Calculated properties

When Ti$_2$SiGe (P2/m) is calculated with PET-OMAD-S (machine-learned potential), the bulk modulus B$_0$ is 126 GPa.

We ran PET-MAD-S 1.6 (machine-learned potential) on B$_4$NPAs$_2$ (R3m) and found that its softest optical mode frequency at q = 0 (negative if unstable) is 124.6 cm⁻¹.

When SiSn (P-3m1) is calculated with PBEsol, the average DOS within approximately ±0.2 eV of the Fermi level is 0.275 states/eV per atom and the average band velocity magnitude at E$_F$ is 4.806 10⁵ m/s.

When MgCd2ZnO4 (Pm) is calculated with PBEsol, the harmonic mean of the directional hole effective masses is 0.358 m0, the VRH shear modulus G is 26.50 GPa and the polycrystalline Young's modulus (Hill) is 73.54 GPa.